Simulation summary

crystal	system	theory	remark	result
gaseous PH2(SMe)	name: (methanethiolato)phosphine	ωB97M-V//ωB97X-D3(BJ)	not checked against measurements	vertical ionization energy 9.21 eV; adiabatic ionization energy 8.60 eV
gaseous 1,4-C6H4F2	name: 1,4-difluorobenzene	r²SCAN-D4//ωB97X-D3(BJ)	this method's mean absolute error is over its lab check's limit	vertical ionization energy 9.08 eV